Calculated properties

Compound	Space group	Method	Energy of formation [eV/atom]
tetragonal Ta2CO	P4/mmm, #123	r²SCAN	-0.91